r²SCAN+rVV10 run on Cs2AgNp3S8 (No. 1) finished: electric field gradient V_zz at Ag = -3.34 ×10²¹ V/m², EFG asymmetry (Ag) = 0.75
r²SCAN+rVV10 run on AlGeTe3 (No. 36) finished: electric field gradient V_zz at Al = -1.07 ×10²¹ V/m², EFG asymmetry (Al) = 0.24, absolute value of the nuclear quadrupole coupling constant of aluminum = 3.81 MHz, frequency of the uppermost Al NQR line = 1.13 MHz, electric field gradient V_zz at Ge = -1.13 ×10²¹ V/m², EFG asymmetry (Ge) = 0.70
r²SCAN run on Cs2EuP4O12 (No. 82) finished: electric field gradient V_zz at Cs = -8.26 ×10²¹ V/m², EFG asymmetry (Cs) = 0.21, absolute value of the nuclear quadrupole coupling constant of cesium = 0.685 MHz, frequency of the uppermost Cs NQR line = 0.146 MHz, electric field gradient V_zz at Eu = -5.57 ×10²¹ V/m², EFG asymmetry (Eu) = 0.00
r²SCAN run on ZrNi4In (No. 216) finished: electric field gradient V_zz at Zr = 0.00 ×10²¹ V/m², electric field gradient V_zz at Ni = -4.59 ×10²¹ V/m², EFG asymmetry (Ni) = 0.00, absolute value of the nuclear quadrupole coupling constant of nickel = 18.0 MHz, frequency of the uppermost Ni NQR line = 8.98 MHz, electric field gradient V_zz at In = 0.00 ×10²¹ V/m²
r²SCAN run on Rb2NpTa3O12 (No. 166) finished: electric field gradient V_zz at Rb = 0.96 ×10²¹ V/m², EFG asymmetry (Rb) = 0.00, absolute value of the nuclear quadrupole coupling constant of rubidium = 3.08 MHz, frequency of the uppermost Rb NQR line = 1.54 MHz, electric field gradient V_zz at Np = 4.28 ×10²¹ V/m², EFG asymmetry (Np) = 0.00
r²SCAN run on Ru2MoGa (No. 123) finished: electric field gradient V_zz at Ru = 1.81 ×10²¹ V/m², EFG asymmetry (Ru) = 0.00, absolute value of the nuclear quadrupole coupling constant of ruthenium = 20.1 MHz, frequency of the uppermost Ru NQR line = 6.03 MHz, electric field gradient V_zz at Mo = 6.54 ×10²¹ V/m², EFG asymmetry (Mo) = 0.00
r²SCAN run on V2Ir3Ga (No. 123) finished: electric field gradient V_zz at V = 0.78 ×10²¹ V/m², EFG asymmetry (V) = 0.58, absolute value of the nuclear quadrupole coupling constant of vanadium = 0.979 MHz, frequency of the uppermost V NQR line = 0.202 MHz, electric field gradient V_zz at Ga = -2.91 ×10²¹ V/m², EFG asymmetry (Ga) = 0.03
r²SCAN run on Zr4CoGe (No. 124) finished: electric field gradient V_zz at Zr = 6.34 ×10²¹ V/m², EFG asymmetry (Zr) = 0.39, absolute value of the nuclear quadrupole coupling constant of zirconium = 27.0 MHz, frequency of the uppermost Zr NQR line = 7.86 MHz, electric field gradient V_zz at Co = -2.43 ×10²¹ V/m², EFG asymmetry (Co) = 0.00
r²SCAN run on NaLiCeS3 (No. 11) finished: electric field gradient V_zz at Na = 0.22 ×10²¹ V/m², EFG asymmetry (Na) = 0.88, absolute value of the nuclear quadrupole coupling constant of sodium = 0.550 MHz, frequency of the uppermost Na NQR line = 0.309 MHz, electric field gradient V_zz at Li = 0.063 ×10²¹ V/m², EFG asymmetry (Li) = 0.20
r²SCAN run on CuInZrTe2S (No. 63) finished: electric field gradient V_zz at Te = 11.9 ×10²¹ V/m², EFG asymmetry (Te) = 0.25, electric field gradient V_zz at S = 3.12 ×10²¹ V/m², EFG asymmetry (S) = 0.38, absolute value of the nuclear quadrupole coupling constant of sulfur = 5.24 MHz, frequency of the uppermost S NQR line = 2.68 MHz
r²SCAN run on CaMg4 (No. 71) finished: electric field gradient V_zz at Ca = -0.72 ×10²¹ V/m², EFG asymmetry (Ca) = 0.32, absolute value of the nuclear quadrupole coupling constant of calcium = 0.708 MHz, frequency of the uppermost Ca NQR line = 0.150 MHz
r²SCAN run on Ti6CuGa5 (Cmmm) finished: electric field gradient V_zz at Cu = -2.49 ×10²¹ V/m², EFG asymmetry (Cu) = 0.08, absolute value of the nuclear quadrupole coupling constant of copper = 13.2 MHz, frequency of the uppermost Cu NQR line = 6.62 MHz
r²SCAN run on RbK2LaF6 (No. 146) finished: electric field gradient V_zz at Rb = 2.19 ×10²¹ V/m², EFG asymmetry (Rb) = 0.00, absolute value of the nuclear quadrupole coupling constant of rubidium = 7.06 MHz, frequency of the uppermost Rb NQR line = 3.53 MHz, electric field gradient V_zz at La = 5.04 ×10²¹ V/m², EFG asymmetry (La) = 0.00
r²SCAN run on Zr6Sn2C (No. 225) finished: electric field gradient V_zz at Zr = -18.5 ×10²¹ V/m², EFG asymmetry (Zr) = 0.00, absolute value of the nuclear quadrupole coupling constant of zirconium = 78.5 MHz, frequency of the uppermost Zr NQR line = 23.6 MHz, electric field gradient V_zz at Sn = 0.00 ×10²¹ V/m², electric field gradient V_zz at C = 0.00 ×10²¹ V/m²
r²SCAN run on BaB2C2 (I4/mcm) finished: electric field gradient V_zz at Ba = -18.7 ×10²¹ V/m², EFG asymmetry (Ba) = 0.00, absolute value of the nuclear quadrupole coupling constant of barium = 107 MHz, frequency of the uppermost Ba NQR line = 53.3 MHz, electric field gradient V_zz at B = 2.70 ×10²¹ V/m², EFG asymmetry (B) = 0.13
r²SCAN run on AgZn(SeO4)2 (No. 12) finished: electric field gradient V_zz at Ag = 14.3 ×10²¹ V/m², EFG asymmetry (Ag) = 0.33, electric field gradient V_zz at Zn = -3.50 ×10²¹ V/m², EFG asymmetry (Zn) = 0.24, absolute value of the nuclear quadrupole coupling constant of zinc = 10.3 MHz, frequency of the uppermost Zn NQR line = 3.07 MHz